First-principles data

formula; space group; system; method; remark; ¹¹⁵In hyperfine A-tensor eigenvalue with the smallest absolute value [MHz]; A(¹¹⁵In) principal value (second largest in magnitude) [MHz]; ¹¹⁵In HFC tensor principal value of greatest magnitude [MHz]
bixbyite indium sesquioxide; No. 206; F interstitial, charge 0, spin 1/2, about C1 symmetry, nucleus: In with 6 O at 2.12 to 2.27 Å, 2.27 Å from the atom with the most spin; HSE06 hybrid DFT; the isotropic part lacks core polarization; -57.3; -57.7; -63.6
indium gallium zinc oxide; No. 10; defect pair of Hf on the In site and an O interstitial, Ga and Zn ordered in rows, charge +2, spin 1/2, on the In site with 6 O at a mean 2.19 Å, about Cs symmetry, nucleus: In with 6 O at 2.16 to 2.24 Å, 4.76 Å from the atom with the most spin; HSE06 hybrid DFT; the isotropic part lacks core polarization; -7.04; -7.50; -7.62